Computed values

Q: What does r2SCAN+rVV10 give for an unsupported 8-cation-layer (101) slab cleaved from ferroelectric o-HfO₂ (Pca21) (polarization along c, 2 OH⁻ adsorbed on the positive surface and 2 H⁺ on the negative surface per 36 Å² cell) (remark: not checked against measurements)?
A: The cation layer 1 effective coordination number (layers numbered from the +P face) is 5.2, the cation layer 2 effective coordination number (layers numbered from the +P face) is 6.2, the cation layer 3 effective coordination number (layers numbered from the +P face) is 6.9, the cation layer 4 effective coordination number (layers numbered from the +P face) is 6.8, the cation layer 5 effective coordination number (layers numbered from the +P face) is 6.8 and the cation layer 6 effective coordination number (layers numbered from the +P face) is 6.9.